Calculated properties

Mn2FeTaO6 in R3 by r2SCAN+U → bulk elastic modulus 168 GPa
HoTiGe in P4/nmm by r²SCAN → modulus of rigidity (G) 61 GPa, Young's modulus E 151 GPa
YMn3Al4O12 in Im-3 by r2SCAN+U → largest site-resolved magnetic moment 3.37 Bohr magnetons, μ_0M 0.00 T, min(E_non-FM) − E_FM -12 meV per magnetic atom
Ru7IrO16 in Immm, #71 by r²SCAN → ρ 7.62 g/cm^3, energy relative to competing phases 0 meV per atom, E_coh 5.19 eV/atom, electronic density of states at the Fermi level N(E_F) 0.35 per eV per atom